Simulation summary

| formula | symmetry | case | functional | remark | isotropic ²⁹Si hyperfine coupling a [MHz] | axial ²⁹Si hyperfine coupling b (A∥ = a + 2b) [MHz] |
|---|---|---|---|---|---|---|
| 4H-SiC | - | pair made of interstitial O and a S-on-C substitution, 4H polytype, charge +1, spin 1/2, on the quasi-cubic site of C, about C1 symmetry, nucleus: Si with 1 O at 1.78 Å and 4 C at 1.90 to 1.95 Å, 1.9 Å from the atom with the most spin | r2SCAN on HSE06 geometries | this charge is never the stable one; the isotropic part lacks core polarization | 17.0 | -0.66 |
| diamond cubic Si | Fd-3m, cubic | pair made of substitutional S and substitutional Bi, charge 0, spin 1/2, about Cs symmetry, nucleus: Si with 4 Si at 2.36 to 2.37 Å, 5.85 Å from the atom with the most spin, mean of 2 alike | HSE06 | probably depends on the cell's size; the isotropic part lacks core polarization | -22.1 | -0.57 |
| α-quartz SiO2 | P3221, trigonal | pair made of a S-on-O substitution and an As-on-Si substitution, charge 0, spin 1/2, about C1 symmetry, nucleus: Si with 4 O at 1.61 to 1.62 Å, 3.96 Å from the atom with the most spin | r2SCAN on HSE06 geometries | the isotropic part lacks core polarization | -12.4 | -0.80 |
| sinoite (Si2N2O) | - | Bi-on-Si substitution, charge 0, spin 1/2, about C1 symmetry, nucleus: Si with 1 O at 1.63 Å and 3 N at 1.72 to 1.73 Å, 1.63 Å from the atom with the most spin | HSE06 | the isotropic part lacks core polarization | 15.5 | -0.95 |
| beta-Si3N4 | - | pair made of a P-on-Si substitution and a Mg-on-Si substitution, charge +1, spin 1, about C1 symmetry, nucleus: Si with 4 N at 1.72 to 1.74 Å, 1.74 Å from the atom with the most spin | r2SCAN on HSE06 geometries | the isotropic part lacks core polarization | 14.8 | -0.15 |
| zinc-blende Si0.5Ge0.5 | - | Ni-on-Si substitution, an ordered alloy, charge -1, spin 1/2, about Cs symmetry, nucleus: Si with 4 Ge at 2.40 to 2.43 Å, 3.71 Å from the atom with the most spin, mean of 2 alike | DD-PBE0 on HSE06 geometries | not the lowest state that a search found; not HSE06's ground state; the isotropic part lacks core polarization | -16.2 | -1.97 |